- Ge(001)-(2×1) with no spectator adsorbates around the reaction site, reaction SiH2Cl* → SiHCl* + H* (decomposition of an adsorbed fragment; the group's H moves to a surface Ge atom that is three or more bonds from its site, and its Si atom bonds to a surface Ge atom that is two bonds from its site) at the two atoms of one dimer (Ge-SiH2Cl and Ge-Cl), 2.56 nm² cell: rev-vdW-DF2//r2SCAN+rVV10 (remark: not checked against measurements; a state with two lone dangling bonds may have a lower, spin-polarized form; other bonds change too; the reference surface relaxed to a lower form) reaction energy 0.66 eV